Simulation summary

Q: What does r2SCAN give for In3RuY4 (P4/mmm)?
A: The mass per unit volume is 6.73 g/cm3, the energy relative to competing phases is 16 meV per atom and the DOS at EF is 0.42 per eV per atom.

Q: What does r²SCAN+rVV10 give for HgAg3Br3 (C2/m)?
A: The mass per unit volume is 6.74 g/cm3, the energy relative to competing phases is 117 meV per atom and the cohesive energy per atom is 2.37 eV atom⁻¹.

Task: estimate the r2SCAN result for HgCu2GeSe2S2 (C2).
Answer: mass per unit volume 6.01 g/cm3, energy relative to competing phases 19 meV per atom and cohesive energy per atom 3.22 eV atom⁻¹

Task: estimate the r2SCAN result for Sc3Se4 (R-3m).
Answer: mass per unit volume 4.52 g/cm3, energy relative to competing phases 99 meV per atom, cohesive energy per atom 5.04 eV atom⁻¹ and DOS at EF 0.31 per eV per atom

Q: What does r2SCAN give for SnY3N2 (P63/mmc)?
A: The mass per unit volume is 6.13 g/cm3, the energy relative to competing phases is 51 meV per atom, the cohesive energy per atom is 5.74 eV atom⁻¹ and the DOS at EF is 0.20 per eV per atom.

Q: What does r2SCAN give for MnZnF6 (R-3)?
A: The mass per unit volume is 4.16 g/cm3, the energy relative to competing phases is -77 meV per atom and the cohesive energy per atom is 3.90 eV atom⁻¹.

Q: What does r2SCAN give for In4ScLi3 (R-3m)?
A: The mass per unit volume is 5.40 g/cm3, the energy relative to competing phases is 30 meV per atom, the cohesive energy per atom is 2.69 eV atom⁻¹ and the DOS at EF is 0.35 per eV per atom.

Q: What does r2SCAN give for NpNd6O12 (R-3)?
A: The mass per unit volume is 7.19 g/cm3 and the energy relative to competing phases is -87 meV per atom.

Q: What does r2SCAN give for ordered GaSb0.5P0.5 (I-42d)?
A: The mass per unit volume is 5.03 g/cm3, the energy relative to competing phases is 37 meV per atom and the cohesive energy per atom is 3.24 eV atom⁻¹.

Task: estimate the r²SCAN+rVV10 result for MoTa3S8 (Cm).
Answer: mass per unit volume 6.47 g/cm3, energy relative to competing phases 7 meV per atom, cohesive energy per atom 5.79 eV atom⁻¹ and DOS at EF 0.23 per eV per atom

Q: What does r2SCAN give for GaTb3C (Pm-3m)?
A: The mass per unit volume is 8.01 g/cm3, the energy relative to competing phases is -22 meV per atom and the DOS at EF is 0.13 per eV per atom.

Q: What does r²SCAN+rVV10 give for ordered YSe0.8S0.2 (I4/mmm)?
A: The mass per unit volume is 5.70 g/cm3, the energy relative to competing phases is 18 meV per atom, the cohesive energy per atom is 5.65 eV atom⁻¹ and the DOS at EF is 0.47 per eV per atom.

Q: What does r2SCAN give for gallium monoxide (Imm2)?
A: The mass per unit volume is 4.65 g/cm3, the energy relative to competing phases is 37 meV per atom and the cohesive energy per atom is 4.57 eV atom⁻¹.

Task: estimate the r²SCAN+U result for V4MgO9 (P4/n).
Answer: mass per unit volume 3.84 g/cm3 and energy relative to competing phases 57 meV per atom

Q: What does r²SCAN+rVV10 give for TlSbP2S6 (P21)?
A: The mass per unit volume is 3.98 g/cm3, the energy relative to competing phases is -21 meV per atom and the cohesive energy per atom is 3.46 eV atom⁻¹.

Q: What does r2SCAN give for AlCo2Gd2 (Immm)?
A: The mass per unit volume is 7.94 g/cm3, the energy relative to competing phases is 32 meV per atom, the cohesive energy per atom is 4.45 eV atom⁻¹ and the DOS at EF is 0.76 per eV per atom.

Task: estimate the rev-vdW-DF2 result for CuHfSiAs (P4/nmm).
Answer: mass per unit volume 9.01 g/cm3, energy relative to competing phases 2 meV per atom and DOS at EF 0.17 per eV per atom

Q: What does r2SCAN give for In2Ca2S5 (P-3m1)?
A: The mass per unit volume is 3.40 g/cm3, the energy relative to competing phases is 29 meV per atom and the cohesive energy per atom is 4.13 eV atom⁻¹.

Task: estimate the r²SCAN+U result for CuFe2Nb3O12 (P-1).
Answer: mass per unit volume 4.47 g/cm3 and energy relative to competing phases 89 meV per atom

Task: estimate the rev-vdW-DF2 result for OsTh2Br2 (R-3m).
Answer: mass per unit volume 8.99 g/cm3, energy relative to competing phases -37 meV per atom and DOS at EF 0.24 per eV per atom

Q: What does r²SCAN+U give for CoCdMg30O32 (P4/mmm)?
A: The mass per unit volume is 3.88 g/cm3 and the energy relative to competing phases is 14 meV per atom.

Task: estimate the r2SCAN result for BaPd4Tl2 (I4/mcm).
Answer: mass per unit volume 10.67 g/cm3, energy relative to competing phases 8 meV per atom, cohesive energy per atom 3.67 eV atom⁻¹ and DOS at EF 0.53 per eV per atom

Task: estimate the revTPSS result for Ga3Pd4Ge (R3).
Answer: mass per unit volume 10.05 g/cm3 and DOS at EF 0.21 per eV per atom

Q: What does r²SCAN+rVV10 give for PbGeTe2 (Pm)?
A: The mass per unit volume is 6.94 g/cm3, the energy relative to competing phases is 55 meV per atom and the cohesive energy per atom is 3.27 eV atom⁻¹.

Q: What does r2SCAN give for AlNdTeO6 (P-31c)?
A: The mass per unit volume is 5.78 g/cm3 and the energy relative to competing phases is -15 meV per atom.

Task: estimate the r2SCAN result for aluminum niobate (P2/c).
Answer: mass per unit volume 5.07 g/cm3, energy relative to competing phases 15 meV per atom and cohesive energy per atom 6.64 eV atom⁻¹

Task: estimate the r2SCAN result for Nb7Ba8O24 (P-3m1).
Answer: mass per unit volume 6.42 g/cm3, energy relative to competing phases -1 meV per atom, cohesive energy per atom 6.50 eV atom⁻¹ and DOS at EF 0.12 per eV per atom

Q: What does r2SCAN give for indium gallium zinc oxide (R3m)?
A: The mass per unit volume is 6.40 g/cm3, the energy relative to competing phases is 22 meV per atom and the cohesive energy per atom is 4.46 eV atom⁻¹.
Experiment gives ZnInGaO4 (amorphous) a density of 5.9 g/cm³ (film, X-ray reflectivity).

Q: What does r2SCAN give for CoS2 (Pa-3)?
A: The mass per unit volume is 4.84 g/cm3, the energy relative to competing phases is -30 meV per atom and the cohesive energy per atom is 3.98 eV atom⁻¹.
In experiments on CoS2 (Pa-3), the density is 4.8 g/cm³ (cattierite).

Task: estimate the r²SCAN+rVV10 result for ordered MoTe0.5Se1.5 (P3m1).
Answer: mass per unit volume 7.06 g/cm3, energy relative to competing phases 21 meV per atom and cohesive energy per atom 4.39 eV atom⁻¹

Task: estimate the r2SCAN result for Ta2InSe4 (P-6m2).
Answer: mass per unit volume 7.94 g/cm3, energy relative to competing phases 26 meV per atom, cohesive energy per atom 4.85 eV atom⁻¹ and DOS at EF 0.38 per eV per atom

Task: estimate the r2SCAN result for CuPd2Zr (Pmmn).
Answer: mass per unit volume 9.82 g/cm3, energy relative to competing phases 24 meV per atom, cohesive energy per atom 5.06 eV atom⁻¹ and DOS at EF 0.37 per eV per atom